Simulation summary

Calculations on CsDyS2 in #194 with r2SCAN+rVV10 shifted to the HSE06 gap (remark: 4f levels left out) yield a direct absorption onset at α = 1 μm⁻¹ of 3.74 eV, a theoretical blueshift of the absorption onset from the bandgap of 0.67 eV, a direct absorption onset at α = 10 μm⁻¹ of 3.90 eV, an optical absorption coefficient for vertical transitions at a wavelength of 589 nm of 0.00 per μm and an ideal solar cell efficiency η (thickness L = 0.5 μm, direct absorption) of 0.3 %.